* bare Si0.5Ge0.5(100), with buckled dimers (p(2×2)), C atom (in C8H13Pt; bonded to H and 2 C; C-C 1.37 to 1.42 Å) of reacted Pt(MeCp)Me3 (split into C8H13Pt (on Ge and Si) and CH3 (on Si)), coverage 0.82 per nm²: r2SCAN ΔSCF on r2SCAN+rVV10 geometries (remark: not checked against measurements; one random arrangement of the alloy; other products may be lower) initial-state part of the C 1s shift (relative to C bonded to H, 2 C and Pt in gaseous Pt(MeCp)Me3, C-C 1.43 Å, C-Pt 2.33 Å) 0.81 eV
* 4H-SiC/SiO2 heterostructure formed on the polar faces, added C atom (bonded to 1 C at 1.37 Å and 2 Si at 1.77 to 1.79 Å; 6.8 Å into the 4H-SiC from the interface at the Si face (0001) of 4H-SiC) at interstitial C (charge 0; spin moment 2 μB; 6.8 Å into the 4H-SiC from the interface at the Si face (0001) of 4H-SiC) in a stack: PBEsol ΔSCF on HSE06 geometries (remark: atoms' shifts narrowly missed their lab check; one small model of the interface) initial-state contribution to the C 1s core-level shift relative to the mean line position inside defect-free 4H-SiC -0.40 eV, screening term in ΔEB(C 1s), with the mean line inside the defect-free 4H-SiC taken as zero -0.07 eV
* OH-terminated β-Ga2O3(010) with 5.8 terminal and 5.8 bridging hydroxyls per nm², C atom (bonded to H and 2 O) of intact adsorbed HCOOH, 0.73 nm⁻² coverage: r2SCAN ΔSCF on r2SCAN+rVV10 geometries (remark: not checked against measurements; partly dissociated, with a bond stretched by over 18%; at best metastable, as a reacted form is lower) C 1s initial-state CLS relative to the C bonded to H and 2 O in the free HCOOH molecule 0.59 eV
* hydroxylated hexagonal La2O3(0001), with 10.0 OH per nm², C atom (in C7H12NOZr; bonded to 3 H and N; one of 2 alike) of the adsorbed product of the step O-Zr(C5H5)(NMe2)2* + H2O → O-Zr(C5H5)(NMe2)(OH)* + HNMe2 (earlier: ZrCp(NMe2)3 binds at O-H and loses NMe2 as HNMe2), coverage 0.83 per nm²: r2SCAN ΔSCF on r2SCAN+rVV10 geometries (remark: not checked against measurements; one of several forms of this termination; the surface is metastable, as it has a lower form; the product may have lower forms) initial-state part of the C 1s shift (relative to C bonded to 3 H and N in gaseous ZrCp(NMe2)3) -0.71 eV